Computed values

crystal & symmetry & functional & bulk elastic modulus [GPa] \\
\hline
rhombohedral Ca2AsBr & #166 & PBEsol+D3 & 40 \\
Heusler GaNi$_2$Sc & - & GGA-PBEsol & 148 \\